{"compound": "MgLu2GeO6", "space_group": "R3, No. 146", "system": "ε_biax = -1.2% in the (0001) plane", "method": "TASK", "calculated electronic band gap [eV]": 6.30}
{"compound": "Na2CaGeCl6", "space_group": "R3, No. 146", "method": "vdW-DF-C09", "wavenumber of the lowest-lying optical phonon at the Brillouin zone centre (negative if imaginary) [cm^-1]": 67.20}
{"compound": "Zn2Pb2BiAsSb2", "space_group": "P1", "method": "GGA-PBEsol", "DOS near EF (about ±0.4 eV) [states/eV per atom]": 0.222, "VRH shear modulus G [GPa]": 17.12, "Young's modulus (Voigt–Reuss–Hill average) [GPa]": 45.33, "ω_max(Γ) of the simulation cell [cm^-1]": 230.0, "energy of mixing ΔE_mix (reference states: ZnPbAsSb and ZnPbBiSb, both in space group Cc) [meV/atom]": 3.089, "Poisson's ratio (Hill)": 0.324}
{"compound": "PbCd5S6", "space_group": "R3", "method": "SevenNet-0 (machine-learned potential)", "C44 [GPa]": 11.43, "Poisson's ratio (Hill)": 0.382, "polycrystalline longitudinal sound velocity [km s⁻¹]": 3.630, "transverse sound velocity vt of the polycrystalline aggregate [km s⁻¹]": 1.585, "Debye temperature ΘD from the average sound velocity [K]": 176.3}